Calculated properties

hydroxylated α-Al2O3(0001) surface bearing 15.3 bridging OH per nm², reaction O-H* + (O)2SiCl2* → (O)3SiCl* + HCl (later ligand exchange; following O-H* + SiCl4 → O-SiCl3* + HCl and then O-H* + O-SiCl3* → (O)2SiCl2* + HCl; the grafted Si is bonded to two O of the surface), in-plane supercell area of 1.37 nm² / transition-state theory on rev-vdW-DF2//r²SCAN+rVV10 (remark: r2SCAN+rVV10 missed its lab check on barriers; the products lie above the transition state) / lg(k/s⁻¹) for passage through the transition state at 100 °C: 7.8 / lg(k/s⁻¹) for passage through the transition state at 200 °C: 8.8 / lg(k/s⁻¹) for passage through the transition state at 300 °C: 9.5 / lg(k/s⁻¹) for passage through the transition state at 400 °C: 9.9
3-atom Mg cluster on clean Si(100), p(2×2) asymmetric-dimer reconstruction, minimum-energy surface-parallel geometry / r²SCAN+rVV10 / shortest Mg-Mg distance in the cluster: 3.06 Å / closest contact with a surface Si atom: 2.59 Å / total Hirshfeld spin moment of the cluster: 0.3 Bohr magnetons / E_adh (vs. isolated cluster at its as-adsorbed geometry, positive if bound): 5.88 eV
cubic Cu (No. 225), (100) cleavage through a layer of substitutional Be on Cu sites, Be areal density 3.92 nm⁻², i.e. 1 per 4 in-plane primitive cells, uncharged cell, interlayer spacing 1.79 Å at the cut / r²SCAN / unrelaxed E_sep (opening δ = 2.2 Å): 3.254 J m-2 / unrelaxed W_sep at large separation: 3.619 J m-2
ZnEt2 adsorbed on fluorinated wurtzite ZnO(0001), with 5.6 bridging F per nm², molecular adsorption, coverage 0.92 nm⁻² / HSE06-D3//r²SCAN+rVV10 (remark: not checked against measurements; the slab has an unscreened polarization field; a bond of the surface opens) / E_ads (negative for stable adsorption): -1.65 eV
monoclinic Al7BN8 (No. 8), aluminum-site niobium (Nb(Al)), ordered compound, not a random alloy, Wyckoff site 4b, 4 × N at d_avg = 1.90 Å / HSE06 (remark: less sure for a partly filled d or f shell; the carriers may be the host's own; a charge may not be stable; the host's gap may be too narrow) / (-2/-1) charge transition level above the VBM: 4.55 eV / (-2/-1) charge transition level below the CBM: 0.50 eV
amorphous In-Ga-Zn-O (In:Ga:Zn = 1:3:6), O atom (neighbours Ga at 1.89 Å (which has 4 O), Zn at 2.00 Å (4 O), In at 2.15 Å (5 O), Zn at 2.16 Å (3 O); 2.4 Å from the defect) at an O vacancy (charge 0; the missing O was bonded to 1 Ga and 3 Zn; nearest metals Zn at 1.5 Å, Ga at 2.2 Å, Zn at 2.4 Å, Zn at 2.6 Å and Ga at 3.1 Å), broadened by 1 eV, energy scale aligned to the experimental peak of ZnO / LAK with a full core hole on r²SCAN geometries (remark: such values missed their lab check; a learned potential made the glass; it may ionize in a larger cell) / rising-edge energy at 0.25 Mb in the O K-edge absorption spectrum: 531.39 eV / center of gravity of the O K-edge absorption from 528 to 548 eV: 538.48 eV / location of the 1st of 2 maxima in the O K-edge absorption cross-section: 534.1 eV / O K-edge absorption peak energy (2nd of 2 peaks): 542.2 eV
zinc-blende InP (No. 216), indium-site sodium (Na(In)), charge -1, spin 1/2, about C3v symmetry, nucleus: In with 4 P at 2.55 to 2.56 Å, 6.18 Å from the atom with the most spin, mean of 3 alike / r²SCAN on HSE06 geometries (remark: the isotropic part lacks core polarization; in a test radical the isotropic part was over 25% off the all-electron value) / isotropic part of the ¹¹⁵In hyperfine interaction: -3.80 MHz / axial hyperfine parameter b for indium-115 (with A∥ = a + 2b): 3.99 MHz
a-In-Ga-O (cation ratio In:Ga = 1:1), In atom (with a share of the trapped electrons; neighbours O at 2.05, 2.18, 2.19, 2.24 and 2.26 Å; nearest metal Ga at 2.80 Å; 2.08 Å from the defect) at an O vacancy (charge 0; the missing O was bonded to 3 In and 1 Ga; nearest metals Ga at 1.6 Å, In at 2.1 Å, In at 2.6 Å, In at 2.6 Å and Ga at 3.6 Å) / r²SCAN (remark: a learned potential made the glass) / excess s-electron population in the atomic sphere over that of the same atom in the absence of the defect: 0.05
amorphous In-Ga-Zn-O (In:Ga:Zn = 1:1:4), Zn atom (bonded to 4 O; 3.72 Å from the defect) at interstitial H (charge -1; as a hydroxyl; nearest metals Zn at 2.3 Å, Zn at 2.7 Å, Zn at 2.7 Å, Ga at 2.8 Å and In at 2.8 Å) / LAK on r²SCAN geometries (remark: such values missed their lab check; a learned potential made the glass; metals trap two of the electrons, and in HSE06 such forms are almost never as stable as charge +1; includes a lasting rearrangement of the glass) / QCC C_Q for Zn-67: -23.8 MHz
0.5 ML O(3-fold hollow)/W(110)-(2×1), C atom (in C2H6Al; bonded to 3 H and Al; one of 2 alike) of the adsorbed product of the step AlMe3 → AlMe2* + Me*, surface coverage 0.88 nm⁻² / r²SCAN+rVV10 (remark: the product may have lower forms) / C-H bond length (min): 1.09 Å / longest C–H bond: 1.10 Å / C–Al bond length: 1.95 Å / height relative to the topmost heavy atom of the surface before adsorption: 2.5 Å
bare rutile SnO2(110), F atom (in F5Mo; bonded to Mo; F-Mo 1.85 Å) of reacted MoF6 (split into F5Mo (on O and Sn) and F (on Sn)), coverage 0.78 per nm² / r²SCAN ΔSCF on r²SCAN+rVV10 geometries (remark: its lab check passed, but had no case like this; other products may be lower; less sure, as electrons probably drifted into a level that the hole pulls down) / F 1s binding energy (referenced to the vacuum level of the adsorbate-free surface, calibrated to one measured line): 691.20 eV
polar orthorhombic (Pca21) HfO2 with Al on 6.25% of the cation sites and Nb on 6.25% of the cation sites, (001) film, -2% biaxial strain, Hf28Al2Nb2O64 SQS cell, homogeneous polarization switching via Pbcm with O crossing the cation planes / r²SCAN (remark: the same calculation in r2SCAN+rVV10 missed its lab check; real films switch at far lower fields) / intrinsic switching field from the maximum slope of the energy path, forward: 16.5 MV/cm / intrinsic E_c from the steepest slope of the path (backward): 16.2 MV/cm
SiH3SiH2 adsorbed on Ni-terminated δ-Ni2Si(100) (axes b < a < c) precovered with 5.7 CO per nm², in-plane cell area 1.05 nm² / RPBE//rev-vdW-DF2 (remark: the same calculation in rev-vdW-DF2 missed its lab check on clean surfaces; the layer rearranges into a higher form than its reference, and a lower one may exist; a bond is so stretched that an adsorbate may be little more than its pieces) / ΔE_ads relative to the clean surface (positive = weaker adsorption): 1.58 eV
pre-reactive complex for the protonolysis reaction SnCl4 + CH3CH2OH → Sn(CH3CH2O)Cl3 + HCl in the gas phase, total electron spin 0 / PW6B95-D3(BJ)//ωB97X-D3(BJ) (remark: not checked against measurements) / enthalpy relative to the separated reactants at 298 K: -38.3 kJ mol⁻¹
m-HfO2, sulfur–tantalum defect pair (S(O)–Ta(Hf)), charge -1, spin 1, on the O site with 3 Hf at a mean 2.08 Å, about C1 symmetry, nucleus: S with 1 Ta at 2.33 Å, 3 Hf at 2.37 to 3.07 Å and 1 O at 2.68 Å, part of the defect, 2.33 Å from the atom with the most spin / HSE06 (remark: the isotropic part lacks core polarization) / ³³S HFC tensor principal component (smallest in magnitude): -5.89 MHz / principal component of A(³³S) with the second-largest magnitude: -6.57 MHz / ³³S HFC tensor principal component (largest in magnitude): -8.11 MHz
gas-phase reaction B(CH3)3 + PH3 → CH3B(CH3)PH2 + CH4 / r²SCAN-D4//ωB97X-D3(BJ) (remark: the same calculation in ωB97M-V missed its lab check on activation energies) / 298 K activation enthalpy for the singlet channel measured from the separated-reactant asymptote: 94.5 kJ mol⁻¹
SnO2 (P42/mnm) with P on 2.08% of the Sn sites (5.7×10²⁰ cm⁻³), periodic array of neutral dopants, at the undoped r2SCAN lattice, no spin-orbit coupling / LAK on r²SCAN geometries (remark: not checked against measurements) / calculated forbidden energy gap of the dopant-free host: 2.185 eV
rhombohedral BaTiO3 (R3m), Mn on Ti's site / r²SCAN (remark: this charge state isn't settled) / d_NN(Mn–O) at q = +3: 1.67 Å / magnitude of the Mn displacement from its lattice site for defect charge +3: 0.39 Å
pristine AlN(10-10), ordered monolayer of the thiol C11H24S (R-SH → RS* + H*, R = undecyl, H* on a surface anion), surface density 3.24 molecules per nm², 1 in each cell / rev-vdW-DF2 / number of gauche torsions along the tails, N_g: 0 per cell / average number of molecule–surface bonds: 2 per molecule / average distance from the adsorbate's S to the surface Al atoms it is bonded to: 2.47 Å
MoBr4 + N2O → MoOBr4 + N2 (O transfer, gas phase) / ωB97M-V//ωB97X-D3(BJ) (remark: this method missed its lab check on activation energies; spin-contaminated; a far lower saddle may exist) / 298 K activation enthalpy for the singlet channel measured from the separated-reactant asymptote: 148.2 kJ mol⁻¹
reaction Ru(CH2CHCHCH2)(PhEt)* → Ru(CH2CHCCH2)(PhEt)* + H* on Ru(10-15) precovered with 1.2 PhEt per nm², 1.69 nm² cell, PhEt: ethylbenzene / rev-vdW-DF2 (remark: this method missed its lab check on clean surfaces' barriers; it binds differently on the clean surface) / coverage-induced shift of the transition-state energy from its clean-surface value, both relative to the gas phase: -0.44 eV
cubic ScN (No. 225), under [110] uniaxial tensile stress / r²SCAN (remark: past the first instability in r2SCAN) / strain energy at 7.5% tensile strain: 69.5 meV atom⁻¹ / strain energy at 10% tensile strain: 117.3 meV atom⁻¹ / strain energy at 12.5% tensile strain: 174.0 meV atom⁻¹ / strain energy at 15% tensile strain: 237.7 meV atom⁻¹ / strain energy at 17.5% tensile strain: 306.9 meV atom⁻¹ / strain energy at 20% tensile strain: 380.2 meV atom⁻¹
an O vacancy with added H near the interface of amorphous Al2O3 on amorphous SiO2, 2.1 Å into the amorphous Al2O3 from interface 1 / HSE06 (remark: one site in one model) / net spin polarization N↑ − N↓ in charge state +1: 0.00 Bohr magnetons / shortest interatomic distance from the H atom to a bonded neighbour, Al, charge state +1: 1.647 Å / Q(H) from IAO analysis, charge state +1: -0.28 e
tetragonal Al3Zr (No. 139), isolated [110] wire in vacuum, 0.56 nm in diameter,, D0₂₃ structure, repeat unit Al6Zr2 (8 atoms), 300 K, transport along the nanowire axis / RPBE on rescaled r²SCAN geometries (remark: not checked against measurements; partly reconstructed from the ideal cut) / ballistic conductance G_b: 2.21 G₀ / conductance per unit cross-section in the ballistic limit: 0.689 ×10¹⁵ S/m² / ballistic conductance per unit area normalised by its bulk value: 1.63 / (σ/τ)/(σ/τ)_bulk at equal constant τ: 1.97 / G↑/(G↑ + G↓) in the ballistic limit (↑ = majority spin): 68 %
bixbyite In2O3, molybdenum–oxygen defect pair (Mo(In)–O(i)), charge 0, spin 1/2, on the In site with 6 O at a mean 2.19 Å, about C1 symmetry, nucleus: In with 6 O at 2.13 to 2.24 Å, 3.42 Å from the atom with the most spin / DD-PBE0 on HSE06 geometries / C_Q(¹¹⁵In): 128 MHz / net spin within the atom's Voronoi cell: 0.007 electrons
a free-standing (011) film of 6 cation layers cut from polar orthorhombic (Pca21) ZrO2, polar axis c, bare / one-shot HSE06 on r²SCAN+rVV10 orbitals and geometries (remark: not checked against measurements) / bulk energy difference ΔE, parent phase minus monoclinic (P21/c) phase: 62.4 meV per cation
one oxygen atom introduced into the amorphous Ti35Si22N43 structure, one cell, lowest-energy site, neighbours Si 1.67 Å, Si 1.70 Å, Ti 2.27 Å, zero-point energy not included / PBEsol on rescaled r²SCAN geometries (remark: not checked against measurements; a site's energy may be too low, if the glass itself settled; a cell of the glass isn't fully settled; a most stable site has a host atom moved to another place, and a lower one may have been missed; a learned potential made the glass) / solution energy per atom at the energetically most favourable site, relative to spin-triplet O2(g): -4.85 eV
third transition state in the aqueous cleavage of the Si-O bond of Si(OSiH3)2F-OSiH3 (a cluster model of SiO2) by NH2OH (by its O), 3 further explicit waters, etchant at 1 mol/L, associative path; at this point: Si-O breaks / ωB97M-V/SMD//B3LYP-D4 / Si(central)–O(leaving) Wiberg index: 0.18 / q_IAO(central Si): 1.95 e / net atomic charge of the leaving O from IAO population analysis: -0.87 e
Mn substitutionals on Si sites at the (113) TB in C54 TiSi2, 2.79 solute atoms per square nanometre, a-axis shortest, c-axis longest / LAK + Landauer transport (remark: the same calculation in r2SCAN missed its lab check on pure metals' clean boundaries; the solute changed the boundary's structure; may not be converged) / Δγ_GB (specific resistance change from the clean GB): 0.3 fΩ m² / resistance-area product: 1.96 fΩ m² / average electron reflection coefficient: 54.2 % / area-normalised Landauer conductance, G/A: 0.2765 ×10¹⁵ S/m²
dicobalt hexacarbonyl tert-butylacetylene adsorbed on GaN(0001), with OH on three in four of the top Ga atoms and H2O on the rest, coverage 0.95 per nm², intact / r²SCAN+rVV10 (remark: the slab has an unscreened polarization field; the surface is metastable, as it has a lower form) / shortest adsorbate-surface H(ads)···O(surf) contact (non-bonded): 2.33 Å
aqueous binding of C4H4O6²⁻ to [VO(H2O)5]²⁺ yielding [VO(C4H4O6)(H2O)3] + 2 H2O, ligand, in any protonation state: L-tartrate / ωB97M-V/SMD//B3LYP-D4 with no outer waters (remark: this method missed its lab check; the method's mean absolute error on like measurements is 9.3 log units) / log10 of the complex formation constant at 25 °C: 15.6 / standard reaction free energy ΔG° at 25 °C: -89.0 kJ mol⁻¹
SiH2I2* dissociation to SiHI2* and H* on the Co/Si-terminated CoSi(100) surface at a preadsorbed Co coverage of 20.5 nm⁻², in-plane cell area 1.17 nm² / RPBE//rev-vdW-DF2 (remark: the saddle is mainly another motion than the bond's breaking; further bonds break past the saddle) / transition-state level on the energy profile, with the gas-phase reactant as zero: 0.08 eV